With r2SCAN, we obtain for Sn migration by the interstitial mechanism in ZnSe (zinc-blende, charge 0) (remark: this method missed its lab check) an energy barrier for migration in three dimensions of 0.37 eV.
With r2SCAN, we obtain for the (10-10) surface plane of Sc2MgZn3 (space group P-3m1) (top layer half a plane of MgZn, then ScZn) a workfunction of 3.9 eV.
Calculations on the (101) surface plane of zavaritskite (bismuth oxide fluoride) (space group P4/nmm) (top layer Bi, then O) with r2SCAN yield a shift of the outer Bi atoms toward the vacuum, relative to the slab midplane of -0.11 Å.
Calculations on the (0001) surface plane of BaGeTeO6 (space group P-6c2) (top layer half a plane of Ba, then 3 O, from the bulk band edges) with r2SCAN yield an ionization energy of 4.3 eV.